Calculated properties

SevenNet-l3i5 (machine-learned potential) gives Al1 As4 Ga1 Sc2 (space group Amm2, #38) an elastic-constant Debye temperature TD of 149.8 K.
r2SCAN+rVV10 gives hafnium trisulfide (HfS3) (space group P21/m, #11) a heat of formation of -1.48 eV per atom.
r2SCAN+SOC predicts that a neutral missing carbon atom (Va_C) (next to 3 Ti and 3 V) in C4 Ti2 V1 W1 (space group R-3m, #166) (supercell size: 32 atoms) has a density of states within about 0.4 eV of the Fermi energy of 0.380 states/eV per atom.
r2SCAN meta-GGA gives a neutral La-on-Rh antisite (site 2 of 3) in La2Rh4AgSb3 (space group P-4m2) (30-atom cell) a mean outward displacement of first-shell atoms from the defect site of 0.344 Å and a maximum host-atom displacement of 0.383 Å.
r2SCAN meta-GGA predicts that the (11-20) surface of As2 Hf1 Mg1 (space group R-3m, #166) (film 5.7 angstroms in thickness) has a surface energy σ of 1.39 J/m2.
HSE06 hybrid DFT gives the (110) surface of MgLaNiAl (space group Cmc21) (7.9 Å film) (remark: doubtful: it includes the strain energy of another functional's geometry) a surface energy σ of 1.29 J/m2.
r2SCAN meta-GGA predicts that a neutral missing zirconium atom (V_Zr) (site 1 of 2) in C5 O1 Zr6 (space group C2/m, #12) (supercell size: 36 atoms) has a mean outward displacement of first-shell atoms from the defect site of 0.122 Å and a maximum host-atom displacement of 0.138 Å.
DFT (PBEsol) predicts that the (100) surface of Al4 In1 P1 Sb4 (space group I-4, #82) (film 4.8 angstroms in thickness) has a work function φ of 4.79 eV.
HSEsol predicts that the (010) surface of TaAu5 (space group Amm2) (4.2 Å film) (remark: doubtful: it includes the strain energy of another functional's geometry) has a surface energy σ of 1.46 J/m2.
r2SCAN meta-GGA gives a neutral missing phosphorus atom (V_P) (site 3 of 4) in Ga6 In1 P7 (space group P1, #1) (28-site supercell, all Δμ = 0 relative to the elemental phases) an energy of formation of 3.97 eV.
r2SCAN+rVV10 predicts that F2 Ni1 Pt1 (space group R-3m, #166) has a heat of formation of -1.18 eV per atom.
Experimentally, bulk GaAs0.5Sb0.5 (alloy, F-43m) has a band gap of 0.81 eV. r2SCAN meta-GGA gives the (010) surface of ordered GaAs0.5Sb0.5 (space group Pmn21, #31) (film 16.7 angstroms in thickness) a calculated bandgap of 0.62 eV.